compound & symmetry & functional & volume [Å³/atom] \\
\hline
trigonal Cd3HgS3Te & P3m1 & DFT (PBEsol) & 27 \\